gas-phase dissociative electron attachment e⁻ + BMe3(OH2) → BMe2(OH2)⁻ (as loosely held pieces) + CH3 by B2GP-PLYP-D3(BJ)//ωB97X-D3(BJ) (remark: not checked against measurements) => E_th (thermochemical, 0 K) 3.74 eV